formula & symmetry & case & theory & remark & result \\
\hline
NH$_{2}$ adlayer on the Al-terminated NiAl (100) facet & - & slab cell with a surface area of 1.0 nm² & r2SCAN+rVV10//rev-vdW-DF2 & not checked against measurements & ΔE$_{f}$ per adsorbate at 1.0 nm^-2 vs. NH$_{3}$(g) and H$_{2}$(g), mean -1.90 eV; ΔE$_{f}$ per adsorbate at 4.0 nm^-2 vs. NH$_{3}$(g) and H$_{2}$(g), mean -1.67 eV; ΔE$_{f}$ per adsorbate at 6.0 nm^-2 vs. NH$_{3}$(g) and H$_{2}$(g), mean -1.50 eV; ΔE$_{f}$ per adsorbate at 8.0 nm^-2 vs. NH$_{3}$(g) and H$_{2}$(g), mean -1.39 eV; ΔE$_{f}$ per adsorbate at 10.0 nm^-2 vs. NH$_{3}$(g) and H$_{2}$(g), mean -1.27 eV; ΔE$_{f}$ per adsorbate at 12.1 nm^-2 vs. NH$_{3}$(g) and H$_{2}$(g), mean -1.17 eV \\
yttrium and vanadium co-doped tetragonal-phase Hf$_{0.5}$Zr$_{0.5}$O$_{2}$ (P42/nmc), at 9.38% and 9.38% of cation sites, respectively & - & stress-free, Hf$_{13}$Zr$_{13}$Y$_{3}$V$_{3}$O$_{64}$ SQS supercell, one configuration & HSE06 on r2SCAN+rVV10 geometries & the same calculation in r2SCAN+rVV10 missed its lab check; the polar phase is strongly distorted & ΔE vs. Pca2_1 -25.7 meV per formula unit \\
monoclinic HfO$_{2}$ & P2$_{1}$/c & Li interstitial adjacent to a Sr-for-Hf substitution, charge 0, spin 1/2, about C1 symmetry, nucleus: Sr with 7 O at 2.27 to 2.52 Å, part of the defect, 4.43 Å from the atom with the most spin & r2SCAN on HSE06 geometries & this charge is never the stable one & ⁸⁷Sr quadrupolar coupling constant C$_{Q}$ 82.2 MHz; net spin within the atom's Voronoi cell 0.010 electrons \\
β-Si$_{3}$N$_{4}$(10$\bar{1}$0) surface with 4.5 NH$_{2}$ groups and 4.5 NH groups per nm² & - & etch step (*N)2Si(OH)2 + H2O(g) + H2O(g) → (*N)Si(OH)3 + *NH + H2O(g) (H2O breaking the Si-N back bond, with a second H2O as the proton's relay; once the site has reacted with 1 H2O), A$_{cell}$ = 1.32 nm² & r2SCAN+rVV10 & - & TS imaginary frequency (lower bound) 625 cm^-1 \\
RhSi & Pnma & Li in solid solution, rich limits from the elemental reference phases or the onset of spontaneous vacancy formation, neglecting secondary compound phases & optB86b-vdW on r2SCAN geometries & not checked against measurements & equilibrium activation energy for diffusion by the interstitial mechanism, relative to its most stable site (Rh-rich limit) 2.16 eV; equilibrium activation energy for diffusion by the interstitial mechanism, relative to its most stable site (Si-rich limit) 2.25 eV \\
Pt(111) with adsorbed cyclo-CH$_{2}$CH$_{2}$CH$_{2}$CH$_{2}$CH$_{2}$CH$_{2}$ & - & - & rev-vdW-DF2 & - & change in zero-point vibrational energy (ZPVE) upon adsorption -0.09 eV; adsorbate net charge from Bader charge analysis 0.14 e; work function change upon adsorption at one adsorbate per 1.29 nm² -0.72 eV; harmonic ν$_{max}$ of the adsorbate 2971 cm^-1 \\
reaction SiH3CH3* → CH3* + SiH3* on Ni/Si-terminated NiSi(111) precovered with 1.9 Me-amd per nm² & - & 1.54 nm² cell, Me-amd: N,N'-dimethylacetamidinate & r2SCAN+rVV10//rev-vdW-DF2 & the same calculation in rev-vdW-DF2 missed its lab check on clean surfaces' barriers; the layer rearranges into a higher form than its reference, and a lower one may exist; the barrier may be too high, as the path starts above the reactants' lowest state; the search may have missed a lower arrangement of the layer; only an estimate, as no saddle converged & activation energy of the reverse reaction from the separately adsorbed products 2.34 eV \\
wurtzite GaN & - & F interstitial adjacent to a Li-for-Ga substitution, defect charge of -1 & r²SCAN & - & atoms-in-molecules (AIM) charge of one nitrogen atom 2.0 Å from the defect's center -1.61 e; average Bader charge of 2 N atoms 2.2 Å from the defect center -1.65 e; atoms-in-molecules (AIM) charge of one nitrogen atom 2.3 Å from the defect's center -0.83 e; average Bader charge of 2 Ga atoms 3.0 Å from the defect center 1.62 e; atoms-in-molecules (AIM) charge of one gallium atom 3.1 Å from the defect's center 1.64 e; atoms-in-molecules (AIM) charge of one gallium atom 3.2 Å from the defect's center 1.62 e \\